Formula & System & Method & Remark & Result \\
\hline
dissociative electron attachment to gas-phase Nb(OH)3 producing Nb(OH)2⁻ and OH & - & ωB97M-V//ωB97X-D3(BJ) & not checked against measurements; a ground state's spin is unsure & thermochemical threshold energy at 0 K 4.11 eV \\
nitrogen incorporated in place of oxygen in a low-density amorphous InGaZnO4 network (mass density 5.53 g/cm³) & O site, original bond lengths 1.98 Å (Zn) and 2.15, 2.40, 2.40 Å (In) & DD-PBE0 & a learned potential made the glass; not checked against measurements, and a related check on crystals missed; one site in one model & reaction energy of filling the O vacancy (negative if favourable) (from ½N2, charge 0 when empty and -1 when filled, Fermi level at the conduction band minimum) 1.01 eV; reaction energy of filling the O vacancy (negative if favourable) (from ½N2, charge +2 when empty and -1 when filled, Fermi level at the conduction band minimum) 0.18 eV \\
ZnEt2 adsorbed on bare monoclinic HfO2(-111) & associative (non-dissociative) adsorption at 0.76 nm⁻² & r2SCAN+rVV10 & not checked against measurements & adsorption energy (negative if bound) -1.64 eV \\
gas-phase H + ReCl5 abstraction product complex before dissociation into ReCl4 and HCl & quartet spin state & ωB97X-D3(BJ) & - & entropy at 298 K and 1 bar relative to the separated reactants -66.9 J/(mol K); total Hirshfeld charge on the first reactant's atoms -0.16 e; net spin population on the first reactant's atoms 3.00 \\
HfO2 with the monoclinic P21/c structure, Mn acceptors on 3.12% of the cation sublattice, O-site vacancies (1.56%) providing charge compensation & zero pressure, one Hf31MnO63 SQS & hybrid DFT (HSE06) & not checked against measurements & shortest edge of the pseudocubic cell 5.132 Å; middle edge of the pseudocubic cell 5.172 Å; longest edge of the pseudocubic cell 5.303 Å \\
cuprite Cu2O & interstitial Cl (Cl_i) & DFT (r2SCAN) & the spin is unsure; a lower state may be missing & unpaired electrons (charge 0) 1; unpaired electrons (charge -1) 0.0; local moment on the Cl atom (charge 0, in its PAW sphere) 0.08 μB \\
gas-phase EI fragmentation SbHBr + e⁻ → [SbH]⁺ + Br + 2e⁻ & - & CCSD(T)//ωB97X-D3(BJ) & not checked against measurements & thermochemical threshold energy at 0 K 11.15 eV \\
outward diffusion of F at the Al-terminated γ-TiAl(110) surface & indices of the four-atom cell, 1.5 F atoms/nm², from its most stable site 2.15 to 5 Å deep to that up to 2.15 Å deep & RPBE + harmonic transition-state theory on rescaled rev-vdW-DF2 geometries and vibrations & not checked against measurements & log10 of the rate constant in s⁻¹ (200 °C) 9.7; log10 of the rate constant in s⁻¹ (300 °C) 10.2; log10 of the rate constant in s⁻¹ (400 °C) 10.6 \\